GaNi2Li in Fm-3m, No. 225 by DFT (r2SCAN) -> density 7.23 g/cm³, cohesive energy 3.74 eV/atom, states at Fermi level 0.34 per eV per atom
ZrSrSb in I4/mmm, No. 139 by DFT (PBE) -> formation energy -0.70 eV per atom
FePdSb in P4/nmm by DFT (r2SCAN) -> largest atomic moment 3.04 μB, magnetisation 0.66 T, size of the spin polarisation at Fermi level 44 %, lead of parallel spins over the best other order 5 meV per magnetic atom
(010) AgCaSi surface in Imm2, No. 44 by DFT (r2SCAN) -> surface energy 0.95 J/m²
(001) NbLiOCl4 surface in C2, No. 5, atoms: as cut by r2SCAN+rVV10 -> semilocal ionisation energy 8.38 eV, semilocal electron affinity 5.51 eV
GaAs with 40% GaP, doped with 10^17.9 cm⁻³ Be, grown at 900 °C with anion share 0.4 by our DFT code (r2SCAN) -> log10 of the holes per cm³ 17.83, supersaturation -1.09 eV
ThOSe in P4/nmm, No. 129 by r2SCAN+rVV10 -> formation energy -3.27 eV per atom
(01-12) Mo6TlSe8 surface in R-3, No. 148 by DFT (r2SCAN) -> surface energy 0.34 J/m²
Ge in Si(001) at −3% strain under Sb at Δμ = −0.12 eV by DFT (r2SCAN) -> surface energy 0.468 J/m², clearing potential -0.983 eV, distance to a phase boundary 0.86 eV, segregation energy -0.0436 eV
calcium-ferrite-type Ga2CaO4 by DFT (r2SCAN) -> computed least direct gap 4.13 eV
Pr2ThAl4 in Immm by DFT (r2SCAN) -> volume 26.4 Å³ per atom
(10-10) MgBa3Se2S3 surface in P6_3/mcm, No. 193 by r2SCAN+rVV10 -> surface energy 0.46 J/m²
(100) NiYLaI surface in Pnma, No. 62, spin-paired calculation by r2SCAN+rVV10 -> surface energy 0.49 J/m²
Cs3I2 in R-3m, No. 166 by vdW-DF3-opt2 -> volume 66.8 Å³ per atom
In2Li4O5 in Cmmm, No. 65 by hybrid DFT (HSE06) -> computed band gap 3.06 eV
RbGeBr3 in P2_1/m, No. 11 by r2SCAN+rVV10 -> density 3.91 g/cm³, energy above competing phases -5 meV/atom, cohesive energy 3.05 eV/atom
ScNaK2Br6 in R3, No. 146 by DFT (r2SCAN) -> computed band gap 3.76 eV
Rb2B2As2O7 in R-3m, No. 166 by DFT (r2SCAN) -> density 4.18 g/cm³, energy above competing phases 18 meV/atom, cohesive energy 5.05 eV/atom
(210) TiO2 surface in P4/nmm, No. 129 by HSE06, with the vacuum from r2SCAN+rVV10 -> ionisation energy by HSE06 at the most stable face 9.23 eV, electron affinity by HSE06 6.28 eV [measured: TiO2 (anatase, I41/amd): ionisation energy = 7.3 eV (valence band maximum relative to vacuum); TiO2 (phase not stated): electron affinity = 4.1 eV (from conduction band minimum versus vacuum)]
PbCs2O2 in P2_1/c, No. 14 by hybrid DFT (HSE06) -> computed band gap 3.13 eV
hole in MgO under strains of +1% and +0.5% by our DFT code (PBEsol with a tuned U) -> self-trapping energy 0.340 eV, hopping barrier 0.401 eV, optical depth 1.95 eV
U2O2TeS in P4mm, No. 99 by DFT (r2SCAN) -> formation energy -2.60 eV per atom
strained Re/Ni1/Co2/Pt1/Pd1 stack (ε = −1%) by spin-polarised PBEsol -> work function 5.39 eV, cap's work of separation 4.80 J/m²
GaAs grown at 725 °C with anion share 0.6, incorporating 35% AlAs and 10^19 beryllium atoms per cm³ by VASP (PBEsol with hybrid band edges) (remark: in holes, at the solubility limit) -> log10 of the doping limit per cm³ 19.39